Computed values

Cs2AuSbCl6 (space group P4/mmm) by PET-MAD-S 1.6 (machine-learned potential) => elastic constant C44 6.60 GPa
aurous bromide (space group Fm-3m) by optB88-vdW => elastic constant C44 4.07 GPa, Poisson's ratio (Hill average) 0.448, longitudinal speed of sound in a polycrystal 2.569 km/s, transverse speed of sound in a polycrystal 0.788 km/s, elastic Debye temperature 91.74 K
CuAlTe2 (space group R3m) by PET-MAD-S 1.6 (machine-learned potential) => elastic constant C44 19.03 GPa, Poisson's ratio (Hill average) 0.310, longitudinal speed of sound in a polycrystal 3.917 km/s, transverse speed of sound in a polycrystal 2.057 km/s, elastic Debye temperature 226.8 K; vs expt.: CuAlTe2 (chalcopyrite, I-42d): Debye temperature 303 K
Sc5AlN6 (space group P-3m1) by MACE-MPA-0 (machine-learned potential) => elastic constant C44 143.2 GPa, Poisson's ratio (Hill average) 0.203, longitudinal speed of sound in a polycrystal 9.848 km/s, transverse speed of sound in a polycrystal 6.011 km/s, elastic Debye temperature 888.7 K
Hf2NbCN2 (space group I4mm) by MACE-MPA-0 (machine-learned potential) => elastic constant C44 110.8 GPa, Poisson's ratio (Hill average) 0.285, longitudinal speed of sound in a polycrystal 6.380 km/s, transverse speed of sound in a polycrystal 3.497 km/s, elastic Debye temperature 511.8 K
barium cadmium antimonide BaCd2Sb2 (space group P-3m1) by PET-OMAD-S (machine-learned potential) => elastic constant C44 7.19 GPa, Poisson's ratio (Hill average) 0.350, longitudinal speed of sound in a polycrystal 2.993 km/s, transverse speed of sound in a polycrystal 1.437 km/s, elastic Debye temperature 152.5 K
Ir-Rh-Ni-Al compound IrRhNiAl3 (space group P3m1) by SevenNet-0 (machine-learned potential) => elastic constant C44 19.53 GPa, Poisson's ratio (Hill average) 0.439, longitudinal speed of sound in a polycrystal 4.959 km/s, transverse speed of sound in a polycrystal 1.639 km/s, elastic Debye temperature 234.4 K
Bi3Sb2Te5 (space group R-3m) by PET-OMAD-S (machine-learned potential) => elastic constant C44 26.35 GPa, Poisson's ratio (Hill average) 0.379, longitudinal speed of sound in a polycrystal 2.795 km/s, transverse speed of sound in a polycrystal 1.234 km/s, elastic Debye temperature 131.9 K